First-principles data

- C on B's site beside P on N's site in free-standing monolayer h-BN: DFT-HSE06 (remark: the conduction band edge is a weakly bound state; a charge is only barely stable; such values missed their lab check) Ec − ε(−1/0) 0.11 eV
- interstitial O₂ molecule in amorphous In-Ga-Zn oxide (In:Ga:Zn = 2:1:3), site bordering a void, where at charge 0 it is a triplet O₂ molecule with two O–Zn bonds, 2.28 Å and 2.19 Å: HISS (remark: a learned potential made the glass; not checked against measurements, and a related check on crystals missed; one site in one model) Ec − ε(−2/−1) 0.94 eV
- O interstitial in amorphous In₂O₃, site hosting a peroxo group at defect charge 0, one O bound to two In (2.21, 2.42 Å) and the other to three In (2.25, 2.32, 2.56 Å): DFT-r2SCAN (remark: a learned potential made the glass; not checked against measurements, and a related check on crystals missed; a single hole may be bound too weakly; one site in one model) Ec − ε(−1/0) 0.74 eV, Ec − ε(−2/−1) 0.73 eV, ε(−1/0) − Ev 0.18 eV, ε(−2/−1) − Ev 0.19 eV
- interstitial O in amorphous In-Zn oxide (In:Zn = 1:3), at a site where it rests at charge 0 as a peroxide ion, with O bonded to Zn at 2.01 Å, Zn at 2.09 Å, In at 2.21 Å, and O bonded to Zn at 1.97 Å, In at 2.15 Å: DFT-HSE06 (remark: a learned potential made the glass; not checked against measurements, and a related check on crystals missed; the RPA puts such levels lower in energy; one site in one model) Ec − ε(−2/0) 0.45 eV